Task: estimate the DFT-PBEsol result for Be2Cd5S6Se (R3m).
Answer: hole mass (harmonic mean over directions) 0.408 m_e

Q: What does r2SCAN+D3(BJ) give for C10H8ClN3 (P-1)?
A: The hole mass (harmonic mean over directions) is 4.182 m_e.

Task: estimate the GLLB-SC result for CsBrCl2 (cesium dichlorobromide) (P63/mmc) (remark: doubtful).
Answer: hole mass (harmonic mean over directions) 2.858 m_e

Task: estimate the SCAN result for Si2H7NS (Cc) (-0.75% (001) biaxial strain) (remark: doubtful: the cells may differ in a second way, such as a distortion that only some of them made, so their differences needn't come from the stated change).
Answer: hole mass (harmonic mean over directions) 1.493 m_e

Task: estimate the DFT (LDA) result for C2N2O6Se2 (C2/c) (constrained to the C2N2O6S2 lattice) (remark: doubtful).
Answer: hole mass (harmonic mean over directions) 3.458 m_e

Q: What does DFT-PBEsol give for rhombohedral KNbO3 (R3m) (-4.5% biaxial strain in the (11-20) plane) (remark: doubtful)?
A: The hole mass (harmonic mean over directions) is 1.413 m_e.

Task: estimate the optB88-vdW result for ordered CuI0.75Cl0.25 (P-43m) ((001) plane strained biaxially by -1.5%, remaining dimensions unchanged).
Answer: hole mass (harmonic mean over directions) 0.475 m_e

Task: estimate the TASK result for CdPb2Cl6 (P-31m).
Answer: hole mass (harmonic mean over directions) 1.119 m_e